Calculated properties

At the r²SCAN+rVV10 level, AlMe2Cl adsorbed on hydroxylated monoclinic ZrO2(001), with 7.5 bridging OH per nm² (coverage 0.93 × 10¹⁴ cm⁻², molecular state) shows a length of the shortest adsorbate-to-surface Cl-Zr bond of 2.80 angstrom, a length of the shortest adsorbate-to-surface Al-O bond of 1.82 angstrom, a largest Δr(Al–Cl) upon adsorption of 0.151 angstrom and a largest Δr(Al–C) upon adsorption of 0.042 angstrom.